DFT results

Compound	Space group	System	Functional	Result
Rh₂RuZr₃	P3̄m1	(101̄0) surface plane, 11.9 Å thick	DFT (PBEsol)	surface energy σ 1.94 J/m²
Ir	-	slab cut parallel to the (0001) plane, with a thickness of about 13 Å	TASK	density of states within about 0.2 eV of the Fermi energy 1.084 states/eV per atom
In₃Se	R3̄m	-	r2SCAN meta-GGA	density of states within about 0.4 eV of the Fermi energy 0.370 states/eV per atom
CGe₄	C2/m	(110) surface plane, 10.8 Å thick	r2SCAN meta-GGA	surface energy σ 1.04 J/m²